Simulation summary

1. Zn3Mo2O9 (#11), Al-on-Zn substitution, site 2a at 0 0 0, in the growth that favours it most: r2SCAN with HSE06 band edges (remark: further charges may be stable) formation energy with Fermi level at valence band top (charge +1) -2.18 eV, formation energy with Fermi level at valence band top (charge 0) 0.97 eV, formation energy with Fermi level at valence band top (charge -1) 5.81 eV
2. Rb2PuO2Cl4 (#12), (001)-oriented surface, outermost layer Rb, subsurface O: r2SCAN+rVV10 tensile surface stress averaged over directions 0.0 N/m